DFT results

ordered Ga0.8Al0.2Sb (space group I-4)
functional: PET-OMAD-S (machine-learned potential)
ΔE_f: -0.12 eV atom⁻¹